DFT results

## gaseous Al(NMe3), name: (trimethylamine)aluminium
ωB97M-V//ωB97X-D3(BJ) results
remark: not checked against measurements
vertical IP: 4.44 eV
adiabatic ionization energy (AIE): 4.39 eV

## gaseous Zn(OMe)2, name: dimethoxozinc
r²SCAN-D4//ωB97X-D3(BJ) results
remark: not checked against measurements
vertical IP: 9.06 eV
adiabatic ionization energy (AIE): 8.89 eV
EA (adiabatic): 0.53 eV
anion vertical electron detachment energy (VEDE): 1.76 eV

## gaseous AlH3(OMe2), name: (dimethyl ether)trihydridoaluminium
CCSD(T)//ωB97X-D3(BJ) results
remark: not checked against measurements
vertical IP: 10.03 eV
adiabatic ionization energy (AIE): 8.76 eV

## gaseous IrCl(OH), name: chloro(hydroxo)iridium
CCSD(T)//ωB97X-D3(BJ) results
remark: not checked against measurements; not a one-electron transition, so may not be a spectrum's first strong band
vertical IP: 9.68 eV

## gaseous Sn(CF3), name: (trifluoromethyl)tin
PBE0-D3(BJ)//ωB97X-D3(BJ) results
remark: not checked against measurements
vertical IP: 7.80 eV
adiabatic ionization energy (AIE): 7.70 eV
VEA: 1.61 eV
EA (adiabatic): 1.70 eV
anion vertical electron detachment energy (VEDE): 1.77 eV

## gaseous MoCpH2, name: (cyclopentadienyl)dihydridomolybdenum
PBE0-D3(BJ)//ωB97X-D3(BJ) results
remark: not checked against measurements
vertical IP: 7.79 eV
first adiabatic ionization energy (cation relaxes to a rearranged structure): 6.62 eV
VEA: 0.77 eV
EA (adiabatic): 1.07 eV
anion vertical electron detachment energy (VEDE): 1.26 eV

## gaseous Pt(CO)2, name: dicarbonylplatinum
ωB97M-V//ωB97X-D3(BJ) results
remark: not checked against measurements
vertical IP: 8.68 eV
VEA: 0.67 eV
EA (adiabatic): 0.83 eV
anion vertical electron detachment energy (VEDE): 0.98 eV

## gaseous ZnH(SH), name: hydrido(sulfanyl)zinc
B2GP-PLYP-D3(BJ)//ωB97X-D3(BJ) results
remark: not checked against measurements
vertical IP: 9.66 eV
adiabatic ionization energy (AIE): 9.51 eV
EA (adiabatic): 0.09 eV
anion vertical electron detachment energy (VEDE): 0.99 eV

## gaseous IrH2F, name: fluorodihydridoiridium
CCSD(T)//ωB97X-D3(BJ) results
remark: not checked against measurements
vertical IP: 9.63 eV
adiabatic ionization energy (AIE): 9.53 eV
VEA: 1.05 eV
EA (adiabatic): 2.37 eV
anion vertical electron detachment energy (VEDE): 2.65 eV

## gaseous ZrCl(OMe)2, name: chlorodimethoxozirconium
r²SCAN-D4//ωB97X-D3(BJ) results
remark: not checked against measurements
vertical IP: 6.67 eV
adiabatic ionization energy (AIE): 6.43 eV
VEA: 0.34 eV
EA (adiabatic): 0.42 eV
anion vertical electron detachment energy (VEDE): 0.43 eV

## gaseous WO2(OH)2, name: dihydroxodioxotungsten
r²SCAN-D4//ωB97X-D3(BJ) results
remark: not checked against measurements
vertical IP: 10.94 eV
adiabatic ionization energy (AIE): 10.50 eV
EA (adiabatic): 0.91 eV
anion vertical electron detachment energy (VEDE): 2.29 eV

## gaseous NiCl2(C2H4), name: dichloro(ethylene)nickel
r²SCAN-D4//ωB97X-D3(BJ) results
remark: not checked against measurements
vertical IP: 9.49 eV
first adiabatic ionization energy (cation relaxes to a rearranged structure): 8.98 eV
VEA: 2.41 eV
EA (adiabatic): 2.85 eV
anion vertical electron detachment energy (VEDE): 3.06 eV

## gaseous MoO(NMe2)2, name: bis(dimethylamido)oxomolybdenum
r²SCAN-D4//ωB97X-D3(BJ) results
remark: not checked against measurements
vertical IP: 5.90 eV
adiabatic ionization energy (AIE): 5.92 eV
EA (adiabatic): 0.64 eV
anion vertical electron detachment energy (VEDE): 0.76 eV

## gaseous RuO3, name: ruthenium trioxide
CCSD(T)//ωB97X-D3(BJ) results
vertical IP: 10.91 eV

## gaseous Hf(OMe)2, name: dimethoxohafnium
CCSD(T)//ωB97X-D3(BJ) results
remark: not checked against measurements
vertical IP: 6.77 eV
adiabatic ionization energy (AIE): 6.35 eV
EA (adiabatic): 0.12 eV
anion vertical electron detachment energy (VEDE): 0.30 eV

## gaseous Ru(O)H2, name: dihydridooxoruthenium
CCSD(T)//ωB97X-D3(BJ) results
remark: not checked against measurements; spin-contaminated
vertical IP: 9.15 eV